At the r²SCAN+rVV10 level, the reaction [C6H5O]* + HfCl4 → Cl* + [C6H5O]HfCl3 at a full inhibitor layer of phenol (bound by phenol + OH* → C6H5O* + H2O; 4.1 per nm²) on amorphous SiO₂ film surface with an areal OH density of 4.1/nm² (simulation cell cross-section 1.45 nm²) (remark: one patch of a glass that a learned potential made; the slab has a lower form) shows a reacting Hf-O distance at the transition state of 2.32 Å, a reacting Cl-Si distance at the transition state of 2.47 Å, a reacting Hf-Cl distance at the transition state of 2.50 Å and a reacting O-Si distance at the transition state of 1.80 Å.
According to r²SCAN+rVV10, the reaction HfCp2Me2 → HfC6H8* + C5H5* + CH3* (in which further bonds part too; HfCp2Me2 = bis(cyclopentadienyl)dimethylhafnium) on clean Mo(110) (simulation cell cross-section 1.12 nm²) (remark: this method missed its lab check on barriers; a higher saddle may lie on the way; other bonds change too; the saddle covers only part of the step) has a transition-state energy (relative to the separated reactants) of -2.04 eV and a largest barrier from a minimum on the path itself of 0.30 eV.